At the r²SCAN level, CrPd$_6$Sb [No. 123] shows a sizes of spin moments (with spin-orbit coupling, Cr) of 3.48 μB.
According to r²SCAN, CmSF [P4/nmm] has a sizes of spin moments (with spin-orbit coupling, Cm) of 6.40 μB.
At the r²SCAN level, TiSnSe$_2$ [No. 194] shows a sizes of spin moments (with spin-orbit coupling, Ti) of 0.54 μB and a net spin moment (with spin-orbit coupling) of 0.71 μB per formula unit.
According to r2SCAN+rVV10, CsNaNpCl6 [P-31c] has a sizes of spin moments (with spin-orbit coupling, Np) of 2.72 μB and a net spin moment (with spin-orbit coupling) of 2.87 μB per formula unit.
According to r2SCAN+rVV10, K3Tl2NpS6 [C2/m] has a sizes of spin moments (with spin-orbit coupling, Np) of 2.80 μB.
At the r²SCAN level, Fr$_2$NbF$_6$ [No. 12] shows a sizes of spin moments (with spin-orbit coupling, Nb) of 0.47 μB and a net spin moment (with spin-orbit coupling) of 1.00 μB per formula unit.
At the r2SCAN+rVV10 level, NbVTe4 [P2/m] shows a sizes of spin moments (with spin-orbit coupling, V) of 1.78 μB.
At the r²SCAN level, NpB12 [Fm-3m] shows a sizes of spin moments (with spin-orbit coupling, Np) of 2.86 μB and a net spin moment (with spin-orbit coupling) of 3.40 μB per formula unit.
According to r²SCAN, Sr3IrO6 [P21/c] has a sizes of spin moments (with spin-orbit coupling, Ir) of 1.13 μB and a sizes of spin moments (with spin-orbit coupling, O) of 0.15 μB.
At the r2SCAN+rVV10 level, NaOsOCl$_4$ [No. 12] shows a sizes of spin moments (with spin-orbit coupling, Os) of 0.82 μB.
According to r²SCAN, NpAm$_2$N$_4$ [No. 55] has a sizes of spin moments (with spin-orbit coupling, Np) of 0.01 μB and a sizes of spin moments (with spin-orbit coupling, Am) of 5.22 μB.
According to r2SCAN+rVV10, Cs$_2$PbPuSe$_4$ [No. 10] has a sizes of spin moments (with spin-orbit coupling, Pu) of 4.07 μB.
According to r2SCAN+U, InVSbO$_6$ [No. 15] has a sizes of spin moments (with spin-orbit coupling, V) of 0.81 μB and a net spin moment (with spin-orbit coupling) of 1.00 μB per formula unit.
According to r²SCAN, U$_2$SbN$_2$ [No. 139] has a sizes of spin moments (with spin-orbit coupling, U) of 1.23 μB, a sizes of spin moments (with spin-orbit coupling, Sb) of 0.19 μB and a net spin moment (with spin-orbit coupling) of 2.80 μB per formula unit.
According to r²SCAN, W3FeB4 [Pmm2] has a sizes of spin moments (with spin-orbit coupling, Fe) of 2.41 μB.
According to r2SCAN+rVV10, NiMnTe2 [P21/c] has a sizes of spin moments (with spin-orbit coupling, Ni) of 0.34 μB, a sizes of spin moments (with spin-orbit coupling, Mn) of 3.85 μB and a net spin moment (with spin-orbit coupling) of 3.21 μB per formula unit.